## BeCdSSe [P3m1, trigonal], (11$\bar{2}$0)-oriented surface, thickness t = 5.7 Å
PBEsol+D3(BJ) results
ionization potential (IP): 5.77 eV